Simulation summary

BN (space group F-43m), Ga on B's site, neutral
functional: PBEsol (partly with r2SCAN force constants) + T-matrix
remark: not checked against measurements
lowest phonon resonance frequency (sharp or broad resonance) in the scattering phase shifts: 7.2 THz